Relaxed structures from a DFT study of Se on N's site at the threading edge (a-type) dislocation in GaN (P63mc)

They can include metastable forms and reference structures, such as a clean host or a free molecule. Learned potentials proposed many of the starting structures, and made any amorphous part.

The defect in the dipole's cell (Ga340N339Se, charge +1), relaxed in r2SCAN:
680
Lattice="27.1075 0 -0.0001 1.6682 27.6389 -0.0003 0 0 10.3674" pbc="T T T"
Ga 19.425 0.207 0.003
Ga 22.786 0.201 0.004
Ga 16.026 0.37 0.002
Ga 26.201 0.358 0.002
Ga 2.502 0.535 0.001
Ga 12.639 0.552 0
Ga 5.9 0.696 0
Ga 9.259 0.707 -0.001
Ga 21.185 13.9 -0.001
Ga 24.243 13.921 -0.001
Ga 19.739 16.788 -0.001
Ga 16.784 17.069 0
Ga 1.542 17.154 -0.001
Ga 24.079 19.39 0.047
Ga 18.467 19.814 0.012
Ga 26.992 19.865 0.008
Ga 2.946 20.049 0.002
Ga 15.433 19.993 0.003
Ga 12.339 20.12 -0.001
Ga 6.066 20.154 -0.001
Ga 17.335 22.656 0.006
Ga 14.087 22.812 -0.001
Ga 22.756 25.066 0.023
Ga 19.268 25.272 0.013
Ga 26.27 25.282 0.006
Ga 2.559 25.441 0.003
Ga 15.892 25.431 0.003
Ga 5.919 25.585 0
Ga 9.238 25.638 -0.001
Ga 12.549 25.582 -0.001
Ga 21.335 19.309 0.146
Ga 20.463 22.572 0.141
Ga 24.995 22.582 0.074
N 21.161 8.382 1.945
N 24.298 8.4 1.944
N 18.034 8.456 1.944
N 27.413 8.516 1.943
N 14.947 8.611 1.942
N 3.343 8.737 1.935
N 11.937 8.829 1.929
N 6.17 9.147 1.889
N 9.124 9.211 1.88
N 19.65 11.201 1.937
N 22.714 11.156 1.936
N 25.771 11.24 1.936
N 16.623 11.364 1.938
N 1.665 11.459 1.935
N 13.633 11.575 1.934
N 4.596 11.777 1.921
N 10.699 11.848 1.917
N 7.639 11.934 1.913
N 21.195 13.931 1.929
N 24.23 13.951 1.928
N 18.198 14.11 1.934
N 27.212 14.18 1.932
N 15.218 14.334 1.937
N 3.067 14.464 1.932
N 12.239 14.55 1.931
N 6.105 14.636 1.929
N 9.188 14.661 1.928
N 22.723 16.627 1.911
N 19.752 16.828 1.928
N 25.672 16.877 1.922
N 16.794 17.093 1.941
N 1.523 17.176 1.939
N 13.792 17.282 1.939
N 4.561 17.353 1.938
N 7.647 17.425 1.937
N 10.738 17.399 1.937
N 24.107 19.53 1.928
N 18.447 19.835 1.943
N 27.005 19.879 1.941
N 15.422 20.007 1.944
N 2.951 20.059 1.943
N 12.335 20.127 1.944
N 6.067 20.157 1.944
N 9.206 20.18 1.944
N 28.187 22.675 1.95
N 19.429 0.173 1.971
N 22.782 0.159 1.972
N 16.03 0.339 1.965
N 26.189 0.309 1.966
N 2.495 0.497 1.964
N 12.642 0.521 1.965
N 5.896 0.672 1.968
N 9.258 0.685 1.969
N 17.804 2.94 1.962
N 21.12 2.881 1.961
N 24.44 2.913 1.962
N 0.706 3.049 1.962
N 14.441 3.095 1.961
N 4.124 3.246 1.966
N 11.039 3.291 1.965
N 7.585 3.458 1.979
N 19.511 5.635 1.954
N 22.765 5.616 1.954
N 16.245 5.732 1.955
N 26.039 5.678 1.956
N 2.257 5.831 1.96
N 12.931 5.904 1.958
N 5.672 6.104 1.971
N 9.519 6.179 1.968
N 21.347 19.54 1.965
N 20.547 22.48 1.985
N 24.888 22.452 1.995
N 17.329 22.636 1.96
N 4.349 22.824 1.953
N 14.079 22.802 1.955
N 7.602 22.899 1.953
N 10.842 22.892 1.954
N 22.762 25.01 1.99
N 19.274 25.237 1.975
N 26.244 25.205 1.971
N 2.551 25.405 1.963
N 15.894 25.403 1.964
N 5.914 25.56 1.961
N 9.236 25.619 1.962
N 12.55 25.562 1.962
Ga 19.451 2.031 2.591
Ga 22.781 2.02 2.592
Ga 16.085 2.178 2.591
Ga 26.155 2.151 2.593
Ga 2.454 2.335 2.595
Ga 12.699 2.364 2.593
Ga 5.885 2.528 2.597
Ga 9.285 2.545 2.596
Ga 21.132 4.726 2.59
Ga 17.855 4.786 2.589
Ga 24.414 4.758 2.59
Ga 0.629 4.884 2.591
Ga 14.543 4.932 2.588
Ga 4.019 5.079 2.596
Ga 11.16 5.131 2.592
Ga 7.571 5.321 2.632
Ga 19.574 7.476 2.59
Ga 22.736 7.455 2.59
Ga 25.895 7.514 2.591
Ga 16.435 7.571 2.589
Ga 1.912 7.653 2.592
Ga 13.345 7.725 2.589
Ga 4.942 7.868 2.593
Ga 10.35 7.933 2.587
Ga 21.17 10.213 2.59
Ga 24.267 10.23 2.59
Ga 18.088 10.291 2.59
Ga 27.339 10.349 2.59
Ga 15.056 10.453 2.587
Ga 3.24 10.574 2.586
Ga 12.067 10.665 2.583
Ga 6.157 10.943 2.584
Ga 9.152 10.992 2.581
Ga 19.649 13.022 2.588
Ga 22.717 12.973 2.588
Ga 25.783 13.06 2.588
Ga 16.64 13.2 2.586
Ga 1.673 13.293 2.586
Ga 13.658 13.415 2.584
Ga 4.632 13.589 2.587
Ga 7.654 13.73 2.586
Ga 10.686 13.654 2.586
Ga 21.184 15.734 2.583
Ga 24.259 15.751 2.587
Ga 18.196 15.938 2.584
Ga 27.241 16.003 2.588
Ga 15.231 16.175 2.586
Ga 3.096 16.288 2.589
Ga 12.233 16.373 2.588
Ga 6.124 16.451 2.588
Ga 9.187 16.477 2.588
Ga 22.688 18.405 2.575
Ga 19.816 18.665 2.577
Ga 25.673 18.677 2.599
Ga 16.876 18.936 2.589
Ga 1.49 19.005 2.594
Ga 13.843 19.114 2.589
Ga 4.539 19.179 2.591
Ga 10.757 19.226 2.588
Ga 7.644 19.25 2.589
Ga 18.93 21.638 2.575
Ga 26.669 21.674 2.616
Ga 15.655 21.832 2.582
Ga 2.769 21.88 2.591
Ga 5.999 21.985 2.588
Ga 9.22 22.01 2.588
Ga 12.434 21.957 2.587
Ga 20.935 24.23 2.592
Ga 24.565 24.3 2.615
Ga 17.533 24.467 2.581
Ga 28.014 24.5 2.595
Ga 14.181 24.636 2.588
Ga 4.274 24.656 2.591
Ga 7.589 24.735 2.59
Ga 10.879 24.729 2.589
Ga 22.764 26.906 2.594
Ga 19.353 27.065 2.591
Ga 26.19 27.053 2.597
Ga 2.501 27.24 2.594
Ga 15.961 27.242 2.591
Ga 5.898 27.403 2.592
Ga 12.585 27.407 2.591
Ga 9.247 27.465 2.592
Ga 7.666 8.442 2.713
Ga 23.612 21.189 2.714
N 21.133 4.739 4.547
N 17.859 4.798 4.547
N 24.412 4.775 4.547
N 0.624 4.907 4.549
N 14.552 4.948 4.547
N 19.578 7.475 4.537
N 22.735 7.457 4.537
N 25.889 7.516 4.535
N 1.897 7.646 4.53
N 16.446 7.564 4.534
N 13.37 7.71 4.527
N 4.913 7.845 4.521
N 10.392 7.903 4.515
N 7.675 8.149 4.508
N 21.169 10.207 4.531
N 24.271 10.224 4.531
N 18.084 10.278 4.531
N 27.347 10.336 4.529
N 15.053 10.433 4.529
N 3.252 10.555 4.525
N 12.063 10.646 4.522
N 6.175 10.897 4.503
N 9.141 10.952 4.497
N 19.64 13.008 4.525
N 22.721 12.964 4.524
N 25.799 13.046 4.524
N 16.628 13.179 4.528
N 1.692 13.274 4.526
N 13.646 13.394 4.527
N 4.651 13.565 4.519
N 10.674 13.632 4.517
N 7.657 13.709 4.513
N 21.181 15.714 4.514
N 24.278 15.735 4.514
N 18.182 15.913 4.524
N 27.253 15.988 4.526
N 15.224 16.155 4.531
N 3.108 16.271 4.528
N 6.13 16.437 4.526
N 12.225 16.356 4.528
N 9.185 16.463 4.526
N 22.743 18.36 4.478
N 19.78 18.607 4.51
N 25.66 18.669 4.515
N 16.886 18.917 4.536
N 1.478 18.994 4.535
N 13.848 19.101 4.537
N 4.535 19.171 4.536
N 7.643 19.245 4.535
N 10.758 19.219 4.535
N 5.992 21.992 4.546
N 9.22 22.016 4.545
N 12.442 21.96 4.546
N 19.451 2.049 4.556
N 22.784 2.04 4.556
N 16.089 2.2 4.554
N 26.155 2.179 4.554
N 2.454 2.367 4.557
N 12.701 2.39 4.557
N 5.887 2.551 4.566
N 9.285 2.565 4.566
N 4.015 5.106 4.558
N 11.167 5.153 4.556
N 7.578 5.33 4.59
N 23.449 21.251 4.583
N 18.925 21.621 4.558
N 26.612 21.685 4.565
N 15.67 21.83 4.55
N 2.749 21.886 4.552
N 20.97 24.283 4.564
N 24.565 24.305 4.572
N 17.541 24.486 4.556
N 28.003 24.518 4.56
N 4.268 24.675 4.554
N 10.881 24.743 4.552
N 14.186 24.652 4.553
N 7.588 24.752 4.552
N 22.769 26.924 4.569
N 19.362 27.089 4.561
N 26.189 27.079 4.562
N 2.499 27.27 4.557
N 15.964 27.266 4.556
N 5.898 27.428 4.558
N 12.586 27.428 4.557
N 9.248 27.486 4.558
Ga 19.429 0.205 5.187
Ga 22.787 0.196 5.185
Ga 26.195 0.348 5.186
Ga 16.027 0.369 5.187
Ga 2.5 0.533 5.185
Ga 12.64 0.552 5.184
Ga 5.899 0.696 5.184
Ga 9.259 0.706 5.183
Ga 21.12 2.903 5.182
Ga 24.443 2.942 5.181
Ga 17.802 2.965 5.181
Ga 0.709 3.082 5.182
Ga 14.441 3.122 5.18
Ga 4.127 3.281 5.181
Ga 11.039 3.324 5.179
Ga 7.587 3.469 5.182
Ga 19.512 5.645 5.178
Ga 22.764 5.627 5.178
Ga 16.249 5.741 5.174
Ga 26.036 5.692 5.177
Ga 2.253 5.845 5.173
Ga 12.938 5.913 5.168
Ga 5.676 6.127 5.168
Ga 9.514 6.212 5.164
Ga 18.034 8.446 5.179
Ga 21.16 8.377 5.18
Ga 24.298 8.394 5.18
Ga 27.412 8.505 5.18
Ga 14.953 8.594 5.178
Ga 3.34 8.716 5.179
Ga 11.949 8.805 5.175
Ga 6.209 9.09 5.16
Ga 9.102 9.155 5.153
Ga 22.716 11.141 5.181
Ga 19.643 11.183 5.18
Ga 25.782 11.222 5.181
Ga 16.613 11.341 5.179
Ga 1.681 11.436 5.178
Ga 13.624 11.55 5.175
Ga 4.622 11.747 5.173
Ga 10.683 11.819 5.171
Ga 7.645 11.908 5.17
Ga 21.189 13.905 5.18
Ga 24.243 13.926 5.181
Ga 18.181 14.08 5.181
Ga 27.235 14.155 5.179
Ga 15.202 14.308 5.178
Ga 3.092 14.439 5.178
Ga 12.223 14.526 5.178
Ga 6.118 14.617 5.177
Ga 9.185 14.644 5.176
Ga 22.729 16.585 5.178
Ga 19.734 16.772 5.186
Ga 25.689 16.852 5.187
Ga 16.782 17.068 5.181
Ga 1.542 17.152 5.182
Ga 4.574 17.338 5.182
Ga 13.782 17.261 5.182
Ga 7.651 17.414 5.18
Ga 10.734 17.386 5.181
Ga 24.093 19.511 5.16
Ga 18.461 19.805 5.2
Ga 26.999 19.861 5.192
Ga 2.949 20.05 5.187
Ga 15.43 19.992 5.187
Ga 12.338 20.12 5.184
Ga 6.068 20.154 5.184
Ga 9.208 20.177 5.183
Ga 24.847 22.463 5.18
Ga 17.33 22.657 5.191
Ga 28.176 22.689 5.196
Ga 4.347 22.839 5.185
Ga 14.086 22.812 5.184
Ga 7.603 22.911 5.183
Ga 10.845 22.901 5.183
Ga 22.773 25.061 5.203
Ga 26.247 25.243 5.195
Ga 19.265 25.27 5.194
Ga 2.554 25.437 5.187
Ga 15.892 25.43 5.185
Ga 5.918 25.585 5.184
Ga 9.238 25.638 5.183
Ga 12.55 25.582 5.183
Ga 21.335 19.255 5.27
Ga 20.455 22.583 5.268
N 16.038 0.325 7.149
N 26.185 0.303 7.149
N 2.493 0.494 7.148
N 12.645 0.517 7.148
N 17.804 2.938 7.145
N 21.119 2.88 7.145
N 24.439 2.913 7.145
N 0.705 3.047 7.145
N 14.444 3.09 7.145
N 4.123 3.244 7.15
N 11.04 3.289 7.149
N 19.51 5.635 7.138
N 22.764 5.615 7.138
N 16.245 5.731 7.139
N 26.039 5.678 7.139
N 2.257 5.831 7.143
N 12.932 5.903 7.142
N 21.161 8.382 7.128
N 24.298 8.4 7.128
N 18.034 8.457 7.128
N 27.412 8.517 7.126
N 14.948 8.613 7.126
N 3.342 8.738 7.119
N 11.938 8.829 7.113
N 6.17 9.148 7.073
N 9.124 9.211 7.064
N 19.65 11.203 7.121
N 22.714 11.157 7.12
N 25.77 11.242 7.12
N 16.626 11.369 7.122
N 1.664 11.461 7.119
N 13.634 11.576 7.117
N 4.596 11.778 7.104
N 10.699 11.848 7.101
N 7.639 11.934 7.097
N 21.195 13.934 7.111
N 24.228 13.954 7.111
N 18.206 14.124 7.12
N 27.208 14.187 7.118
N 15.221 14.337 7.12
N 3.066 14.467 7.116
N 6.104 14.636 7.112
N 12.24 14.551 7.115
N 9.189 14.662 7.112
N 22.715 16.629 7.093
N 19.777 16.864 7.116
N 25.66 16.896 7.119
N 16.804 17.098 7.123
N 1.519 17.181 7.122
N 13.798 17.283 7.123
N 4.559 17.354 7.122
N 7.647 17.425 7.121
N 10.741 17.4 7.121
N 21.412 19.618 7.084
N 24.066 19.562 7.074
N 18.479 19.837 7.129
N 26.986 19.884 7.127
N 15.44 20.006 7.128
N 2.94 20.057 7.128
N 12.342 20.126 7.128
N 6.063 20.156 7.128
N 9.208 20.179 7.128
N 20.759 22.41 7.114
N 24.712 22.409 7.126
N 17.383 22.63 7.145
N 4.332 22.819 7.14
N 14.097 22.798 7.14
N 7.598 22.898 7.138
N 10.846 22.89 7.138
N 2.542 25.397 7.148
N 15.903 25.395 7.147
N 5.911 25.557 7.146
N 9.236 25.617 7.146
N 12.553 25.558 7.145
N 19.431 0.169 7.155
N 22.781 0.161 7.154
N 5.896 0.67 7.152
N 9.258 0.683 7.152
N 7.585 3.457 7.163
N 5.672 6.103 7.155
N 9.52 6.178 7.152
N 28.129 22.659 7.152
N 22.763 25.023 7.177
N 19.299 25.196 7.155
N 26.226 25.187 7.159
Ga 22.976 21.201 7.318
Ga 26.518 21.673 7.745
Ga 19.45 2.029 7.775
Ga 22.782 2.02 7.775
Ga 26.153 2.147 7.775
Ga 16.089 2.17 7.775
Ga 2.453 2.333 7.778
Ga 12.7 2.361 7.777
Ga 5.885 2.527 7.781
Ga 9.286 2.544 7.78
Ga 21.132 4.726 7.773
Ga 17.854 4.785 7.772
Ga 24.414 4.758 7.773
Ga 0.629 4.883 7.774
Ga 14.544 4.929 7.772
Ga 4.019 5.078 7.78
Ga 11.161 5.13 7.776
Ga 7.571 5.32 7.816
Ga 19.574 7.476 7.773
Ga 22.736 7.455 7.774
Ga 25.895 7.515 7.774
Ga 16.435 7.571 7.773
Ga 1.912 7.653 7.775
Ga 13.346 7.725 7.773
Ga 4.942 7.868 7.776
Ga 10.351 7.933 7.771
Ga 21.17 10.213 7.773
Ga 24.267 10.231 7.773
Ga 18.089 10.292 7.773
Ga 27.339 10.35 7.773
Ga 15.058 10.456 7.771
Ga 3.239 10.575 7.77
Ga 12.068 10.666 7.766
Ga 6.156 10.943 7.768
Ga 9.152 10.992 7.765
Ga 19.65 13.024 7.772
Ga 22.717 12.974 7.771
Ga 25.781 13.063 7.771
Ga 16.645 13.208 7.77
Ga 1.669 13.297 7.769
Ga 13.661 13.417 7.768
Ga 4.631 13.59 7.77
Ga 7.653 13.731 7.769
Ga 10.687 13.655 7.769
Ga 21.185 15.733 7.77
Ga 24.258 15.753 7.768
Ga 18.211 15.957 7.769
Ga 27.232 16.016 7.767
Ga 15.238 16.178 7.77
Ga 3.091 16.292 7.771
Ga 12.237 16.375 7.771
Ga 6.123 16.452 7.772
Ga 9.189 16.477 7.771
Ga 22.729 18.4 7.75
Ga 19.861 18.702 7.768
Ga 25.616 18.725 7.755
Ga 16.894 18.938 7.777
Ga 1.468 19.013 7.775
Ga 13.853 19.116 7.773
Ga 4.532 19.181 7.773
Ga 10.761 19.227 7.772
Ga 7.643 19.251 7.772
Ga 18.988 21.627 7.756
Ga 15.679 21.829 7.768
Ga 2.735 21.876 7.768
Ga 5.99 21.984 7.771
Ga 9.22 22.01 7.771
Ga 12.442 21.956 7.771
Ga 20.979 24.231 7.776
Ga 24.542 24.243 7.77
Ga 17.54 24.464 7.775
Ga 27.998 24.489 7.774
Ga 14.185 24.634 7.773
Ga 4.267 24.652 7.773
Ga 7.588 24.734 7.773
Ga 10.88 24.727 7.773
Ga 22.769 26.91 7.78
Ga 19.364 27.048 7.775
Ga 26.182 27.042 7.773
Ga 2.496 27.234 7.776
Ga 15.964 27.236 7.775
Ga 5.896 27.4 7.776
Ga 12.587 27.405 7.775
Ga 9.247 27.464 7.775
Ga 7.666 8.443 7.897
N 22.783 2.043 9.74
N 19.451 2.05 9.74
N 16.088 2.201 9.736
N 26.158 2.186 9.737
N 2.454 2.368 9.74
N 12.7 2.39 9.74
N 5.887 2.551 9.75
N 9.285 2.565 9.749
N 21.133 4.74 9.731
N 17.858 4.799 9.731
N 24.412 4.776 9.731
N 0.625 4.909 9.732
N 14.552 4.948 9.731
N 4.016 5.107 9.741
N 11.167 5.153 9.739
N 19.578 7.475 9.72
N 22.735 7.458 9.721
N 25.889 7.516 9.719
N 1.897 7.647 9.714
N 16.446 7.564 9.717
N 13.37 7.711 9.711
N 4.913 7.845 9.705
N 10.392 7.903 9.698
N 7.675 8.149 9.692
N 21.169 10.206 9.715
N 24.271 10.224 9.714
N 18.084 10.278 9.714
N 27.348 10.336 9.712
N 15.053 10.434 9.712
N 3.252 10.556 9.709
N 12.063 10.646 9.705
N 6.175 10.898 9.687
N 9.142 10.952 9.681
N 19.638 13.005 9.708
N 22.72 12.963 9.708
N 25.799 13.045 9.707
N 16.629 13.182 9.71
N 1.692 13.275 9.709
N 13.647 13.395 9.71
N 4.651 13.566 9.702
N 10.674 13.632 9.701
N 7.657 13.71 9.697
N 21.173 15.706 9.697
N 24.275 15.729 9.696
N 18.187 15.92 9.705
N 27.255 15.991 9.705
N 15.226 16.156 9.714
N 3.106 16.273 9.711
N 6.129 16.438 9.709
N 12.226 16.356 9.711
N 9.185 16.464 9.709
N 22.715 18.337 9.668
N 19.808 18.629 9.688
N 25.644 18.685 9.692
N 16.891 18.918 9.72
N 1.467 18.999 9.719
N 13.85 19.102 9.72
N 4.531 19.172 9.719
N 7.641 19.245 9.718
N 10.758 19.219 9.719
N 18.93 21.631 9.723
N 26.572 21.688 9.731
N 15.672 21.83 9.73
N 2.743 21.883 9.73
N 5.99 21.991 9.729
N 9.22 22.015 9.728
N 12.442 21.96 9.729
N 20.947 24.297 9.747
N 17.538 24.49 9.743
N 28.005 24.523 9.742
N 4.268 24.675 9.737
N 10.88 24.743 9.735
N 14.186 24.652 9.737
N 7.588 24.751 9.735
N 19.359 27.094 9.74
N 26.194 27.1 9.739
N 2.5 27.272 9.739
N 15.963 27.267 9.739
N 5.898 27.428 9.741
N 12.585 27.428 9.741
N 9.248 27.485 9.741
N 7.578 5.33 9.774
Se 22.796 21.486 9.751
N 24.588 24.329 9.757
N 22.771 26.927 9.754
Ga 9.513 6.213 10.347
Ga 6.21 9.09 10.343
Ga 9.102 9.155 10.336
Ga 21.119 2.905 10.365
Ga 24.443 2.943 10.365
Ga 17.801 2.965 10.364
Ga 0.71 3.086 10.365
Ga 14.441 3.123 10.363
Ga 4.127 3.282 10.365
Ga 11.039 3.325 10.362
Ga 7.587 3.469 10.365
Ga 19.511 5.645 10.361
Ga 22.764 5.628 10.362
Ga 16.248 5.741 10.358
Ga 26.037 5.692 10.36
Ga 2.254 5.846 10.357
Ga 12.938 5.914 10.352
Ga 5.677 6.128 10.352
Ga 18.034 8.446 10.363
Ga 21.16 8.376 10.363
Ga 24.298 8.394 10.364
Ga 27.412 8.505 10.364
Ga 14.953 8.595 10.361
Ga 3.34 8.717 10.363
Ga 11.949 8.806 10.358
Ga 22.715 11.14 10.365
Ga 19.642 11.182 10.365
Ga 25.782 11.221 10.365
Ga 16.613 11.343 10.362
Ga 1.681 11.436 10.361
Ga 13.625 11.55 10.359
Ga 4.622 11.747 10.356
Ga 10.683 11.819 10.354
Ga 7.645 11.908 10.353
Ga 18.183 14.085 10.362
Ga 27.235 14.154 10.362
Ga 15.203 14.309 10.361
Ga 3.092 14.44 10.361
Ga 12.224 14.526 10.361
Ga 6.118 14.618 10.36
Ga 9.185 14.644 10.36
Ga 22.718 16.566 10.366
Ga 25.69 16.839 10.36
Ga 4.574 17.338 10.365
Ga 13.784 17.262 10.365
Ga 7.651 17.414 10.364
Ga 10.734 17.386 10.364
Ga 9.208 20.177 10.366
Ga 28.186 22.694 10.36
Ga 4.347 22.839 10.366
Ga 7.602 22.911 10.365
Ga 10.845 22.901 10.365
